DFT results

Crystal & System & Method & Remark & Result \\
\hline
NaCl-type AlN with Yb substituting 8.33% of the cations & 0 GPa, Al44Yb4N48 quasirandom supercell, single configuration & HSE06 on r²SCAN+rVV10 geometries & not checked against measurements; 4f levels left out & highest filled level relative to the wurtzite phase's (aligned at the anions) 0.86 eV; lowest empty level relative to the wurtzite phase's (aligned at the anions) 0.03 eV \\
reduced-density amorphous InGaZnO4 (ρ = 5.53 g cm⁻³) & Ga atom (neighbours O at 1.78, 1.86 and 1.89 Å; nearest metal In at 2.89 Å; 1.71 Å from the defect) with the most spin in its sphere at an O vacancy (charge +1; the missing O was bonded to 1 In and 2 Ga; nearest metals Ga at 1.7 Å, In at 1.8 Å, Ga at 2.5 Å, Zn at 3.4 Å and In at 3.4 Å) & r²SCAN & a learned potential made the glass; this form is never the stable one in HSE06 & net s spin on the atom (in its PAW sphere) 0.061 electrons; net p spin on the atom (in its PAW sphere) 0.085 electrons; net d spin on the atom (in its PAW sphere) 0.014 electrons \\